Calculated properties

DFT (r2SCAN) gives tetragonal Ba2ZnGa4Al3 [P-4m2] an optical reflectivity R at 450 nm of 59 %, an optical reflectivity R at 550 nm of 58 %, an optical reflectivity R at 633 nm of 55 % and an optical reflectivity R at 650 nm of 55 %.
DFT (r2SCAN) gives rhombohedral Zr2CoAl3 [R-3m] an optical reflectivity R at 450 nm of 49 %, an optical reflectivity R at 550 nm of 50 %, an optical reflectivity R at 633 nm of 52 % and an optical reflectivity R at 650 nm of 53 %.